{"formula": "Ga-Zn-O in the amorphous phase (Ga:Zn at. ratio 5:1)", "case": "O atom (bonded to 3 Ga at 1.83 to 1.95 Å) (the 2nd highest in coupling of 3 such), defect-free, melt-quenched sample 4", "xc": "r²SCAN", "remark": "such values missed their lab check; a learned potential made the glass", "electric quadrupole coupling constant C_Q of the O-17 nucleus [MHz]": 5.26, "EFG tensor asymmetry": 0.24}
{"formula": "In-Zn-O in the amorphous phase (In:Zn at. ratio 5:1)", "case": "O atom (bonded to 3 In at 2.07 to 2.12 Å), defect-free, melt-quenched sample 4", "xc": "r²SCAN", "remark": "such values missed their lab check; a learned potential made the glass", "electric quadrupole coupling constant C_Q of the O-17 nucleus [MHz]": 5.87, "EFG tensor asymmetry": 0.32}
{"formula": "amorphous indium gallium zinc oxide with an atomic ratio of In:Ga:Zn = 2:3:1", "case": "O atom (bonded to 3 In and 1 Zn; to 2 In and 1 Zn without the defect; 3.21 Å from the defect) at an O vacancy (charge +2; the missing O was bonded to 2 In and 2 Zn; nearest metals In at 1.8 Å, Zn at 2.0 Å, Zn at 2.3 Å, In at 3.0 Å and Ga at 3.3 Å)", "xc": "HSE06 on r2SCAN geometries", "remark": "such values missed their lab check; a learned potential made the glass", "electric quadrupole coupling constant C_Q of the O-17 nucleus [MHz]": 1.77}
{"formula": "amorphous In-Ga-Zn oxide (In:Ga:Zn = 1:1:2)", "case": "O atom (bonded to 2 In and 2 Zn; 3.13 Å from the defect) at an O vacancy (charge +2; the missing O was bonded to 1 Ga and 3 Zn; nearest metals Zn at 2.2 Å, Zn at 2.3 Å, Zn at 2.3 Å, Ga at 2.7 Å and Zn at 3.2 Å)", "xc": "LAK on r2SCAN geometries", "remark": "such values missed their lab check; a learned potential made the glass", "electric quadrupole coupling constant C_Q of the O-17 nucleus [MHz]": 1.97}
{"formula": "amorphous In-Zn oxide (In:Zn = 2:1)", "case": "O atom (bonded to 2 In and 1 Zn at 1.94 to 2.04 Å), defect-free, quenched sample 8", "xc": "r²SCAN", "remark": "such values missed their lab check; a learned potential made the glass", "electric quadrupole coupling constant C_Q of the O-17 nucleus [MHz]": 5.43, "EFG tensor asymmetry": 0.41}
{"formula": "a-InGaZnO4 obtained at a quenching rate of 3 K ps⁻¹", "case": "O atom (bonded to 3 In and 1 Zn; 3.48 Å from the defect) at an O vacancy with one H 2.3 Å away (charge -1; as H on metal; the missing O was bonded to 2 In and 1 Ga; the metals nearest to the vacant site are Ga at 1.4 Å, In at 1.8 Å, In at 2.2 Å, Ga at 3.3 Å and Zn at 3.5 Å)", "xc": "HSE06 on r2SCAN geometries", "remark": "such values missed their lab check; a learned potential made the glass; metals trap two of the electrons, and in HSE06 such forms are almost never as stable as charge +1", "electric quadrupole coupling constant C_Q of the O-17 nucleus [MHz]": -2.39}
{"formula": "In-Zn-O in the amorphous phase (In:Zn at. ratio 1:1)", "case": "O atom (bonded to 2 In and 2 Zn; 3.75 Å from the defect) at an O vacancy with one H 2.2 Å away (charge -1; as H on metal; the missing O was bonded to 2 In and 1 Zn; the metals nearest to the vacant site are Zn at 1.7 Å, In at 1.7 Å, In at 1.9 Å, Zn at 3.1 Å and Zn at 3.5 Å)", "xc": "LAK on r2SCAN geometries", "remark": "such values missed their lab check; a learned potential made the glass; it may ionize in a larger cell; metals trap two of the electrons, and in HSE06 such forms are almost never as stable as charge +1", "electric quadrupole coupling constant C_Q of the O-17 nucleus [MHz]": -2.33}
{"formula": "amorphous Ga-Zn oxide (Ga:Zn = 2:1)", "case": "O atom (bonded to 2 Ga and 1 Zn; 2.91 Å from the defect) at interstitial H (charge +1; as a hydroxyl; nearest metals Ga at 2.2 Å, Ga at 2.4 Å, Ga at 2.6 Å, Ga at 3.1 Å and Zn at 3.3 Å)", "xc": "LAK on r2SCAN geometries", "remark": "such values missed their lab check; a learned potential made the glass", "electric quadrupole coupling constant C_Q of the O-17 nucleus [MHz]": 5.42}
{"formula": "amorphous indium gallium zinc oxide with an atomic ratio of In:Ga:Zn = 2:1:2", "case": "O atom (bonded to 1 In and 2 Zn; 3.87 Å from the defect) at an O vacancy (charge +2; the missing O was bonded to 1 In, 1 Ga and 1 Zn; nearest metals Ga at 1.9 Å, Zn at 2.0 Å, In at 2.6 Å, Ga at 3.3 Å and Ga at 3.3 Å)", "xc": "HSE06 on r2SCAN geometries", "remark": "such values missed their lab check; a learned potential made the glass; includes a lasting rearrangement of the glass", "electric quadrupole coupling constant C_Q of the O-17 nucleus [MHz]": 5.95}
{"formula": "In-Ga-O in the amorphous phase (In:Ga at. ratio 2:1)", "case": "O atom (bonded to 4 In; 3.43 Å from the defect) at an O vacancy (charge 0; the missing O was bonded to 4 In; nearest metals In at 1.8 Å, In at 1.9 Å, In at 2.4 Å, In at 2.5 Å and Ga at 3.5 Å)", "xc": "HSE06 on r2SCAN geometries", "remark": "such values missed their lab check; a learned potential made the glass", "electric quadrupole coupling constant C_Q of the O-17 nucleus [MHz]": 3.14}
{"formula": "amorphous indium gallium zinc oxide with an atomic ratio of In:Ga:Zn = 3:2:1", "case": "O atom (bonded to 1 In, 1 Ga and 1 Zn at 1.94 to 2.03 Å), defect-free, melt-quenched sample 3", "xc": "r²SCAN", "remark": "such values missed their lab check; a learned potential made the glass", "electric quadrupole coupling constant C_Q of the O-17 nucleus [MHz]": 3.74, "EFG tensor asymmetry": 0.84}
{"formula": "Ga-Zn-O in the amorphous phase (Ga:Zn at. ratio 1:5)", "case": "O atom (bonded to 4 Zn at 1.93 to 1.99 Å), defect-free, melt-quenched sample 4", "xc": "r²SCAN", "remark": "such values missed their lab check; a learned potential made the glass", "electric quadrupole coupling constant C_Q of the O-17 nucleus [MHz]": 1.17, "EFG tensor asymmetry": 0.36}
{"formula": "Ga-Zn-O in the amorphous phase (Ga:Zn at. ratio 1:1)", "case": "O atom (bonded to 1 Ga and 3 Zn; 3.27 Å from the defect) at an O vacancy (charge 0; the missing O was bonded to 1 Ga and 2 Zn; nearest metals Zn at 1.4 Å, Ga at 1.7 Å, Zn at 1.9 Å, Ga at 3.1 Å and Ga at 3.4 Å)", "xc": "LAK on r2SCAN geometries", "remark": "such values missed their lab check; a learned potential made the glass", "electric quadrupole coupling constant C_Q of the O-17 nucleus [MHz]": 1.52}
{"formula": "amorphous indium gallium zinc oxide with an atomic ratio of In:Ga:Zn = 1:3:2", "case": "O atom (bonded to 1 In and 2 Ga; 3.69 Å from the defect) at an O vacancy holding one H (charge +1; as H on metal; the missing O was bonded to 2 Ga and 1 Zn; nearest metals Ga at 1.8 Å, Zn at 2.0 Å, Ga at 2.8 Å, Zn at 3.3 Å and Ga at 3.5 Å)", "xc": "LAK on r2SCAN geometries", "remark": "such values missed their lab check; a learned potential made the glass; includes a lasting rearrangement of the glass", "electric quadrupole coupling constant C_Q of the O-17 nucleus [MHz]": 4.91}
{"formula": "amorphous In-Ga-Zn oxide (In:Ga:Zn = 10:1:1)", "case": "O atom (bonded to 4 In; 2.77 Å from the defect) at an O vacancy holding one H (charge -1; as H on metal; the missing O was bonded to 2 In and 1 Ga; nearest metals In at 1.6 Å, In at 2.1 Å, Ga at 2.4 Å, Zn at 3.6 Å and In at 3.9 Å)", "xc": "LAK on r2SCAN geometries", "remark": "such values missed their lab check; a learned potential made the glass; it may ionize in a larger cell; metals trap two of the electrons, and in HSE06 such forms are almost never as stable as charge +1", "electric quadrupole coupling constant C_Q of the O-17 nucleus [MHz]": -2.28}
{"formula": "amorphous indium gallium zinc oxide with an atomic ratio of In:Ga:Zn = 1:1:4", "case": "O atom (bonded to 1 In and 3 Zn at 1.95 to 2.08 Å), defect-free, melt-quenched sample 5", "xc": "r²SCAN", "remark": "such values missed their lab check; a learned potential made the glass", "electric quadrupole coupling constant C_Q of the O-17 nucleus [MHz]": -2.20, "EFG tensor asymmetry": 0.83}